wurtzite gallium(III) nitride, complex of a gallium vacancy and hydrogen at an interstitial site, charge 0, spin 1, about Cs symmetry, nucleus: N with 3 Ga at 1.88 to 1.89 Å, 3.41 Å from the atom with the most spin by HSE06 → a_iso(¹⁴N) 8.58 MHz, dipolar hyperfine coupling T of ¹⁴N (A∥ = A_iso + 2T) 2.87 MHz, ¹⁴N quadrupole coupling constant e²qQ/h -1.00 MHz, asymmetry parameter of the electric-field-gradient (EFG) tensor 0.04, atomic spin population (Voronoi partitioning) 0.121 electrons, PAW-sphere s spin population of the atom 0.007 electrons
beta-Si3N4 (P63/m), C on Si's site next to P on Si's site, charge 0, spin 1/2, about C1 symmetry, nucleus: N with 1 P at 1.54 Å and 1 Si at 1.66 Å, 2.51 Å from the atom with the most spin by PBEsol on HSE06 geometries → a_iso(¹⁴N) 14.2 MHz, dipolar hyperfine coupling T of ¹⁴N (A∥ = A_iso + 2T) 1.15 MHz, ¹⁴N quadrupole coupling constant e²qQ/h 1.95 MHz, atomic spin population (Voronoi partitioning) 0.029 electrons
w-aluminum nitride, complex of an aluminum vacancy and a nitrogen vacancy, charge +1, spin 1/2, about C1 symmetry, nucleus: N with 4 Al at 1.88 to 1.90 Å, 2.91 Å from the atom with the most spin, the higher in isotropic coupling's size of 2 such by DD-PBE0 on HSE06 geometries → a_iso(¹⁴N) 3.62 MHz, dipolar hyperfine coupling T of ¹⁴N (A∥ = A_iso + 2T) 1.89 MHz, ¹⁴N quadrupole coupling constant e²qQ/h 0.08 MHz, atomic spin population (Voronoi partitioning) 0.032 electrons
disilicon dinitride oxide (Cmc21, orthorhombic), copper incorporated on the silicon sublattice, charge 0, spin 3/2, about C1 symmetry, nucleus: N with 2 Si at 1.68 to 1.69 Å and 1 Cu at 1.87 Å, 1.87 Å from the atom with the most spin by DD-PBE0 on HSE06 geometries → a_iso(¹⁴N) 7.63 MHz, dipolar hyperfine coupling T of ¹⁴N (A∥ = A_iso + 2T) 4.35 MHz, ¹⁴N quadrupole coupling constant e²qQ/h -2.16 MHz, atomic spin population (Voronoi partitioning) 0.259 electrons